AgCuSiS<sub>3</sub> (Cc) by DFT-HSE06 → formation energy -0.52 eV/atom
La2Co9Si (Immm) by DFT-r2SCAN → volume 14.7 Å³/atom
KSr4P2I3 (Immm) by DFT-r2SCAN → volume 36.4 Å³/atom
KCuPtS<sub>3</sub> (Cmcm) by DFT-r2SCAN → volume 20.6 Å³/atom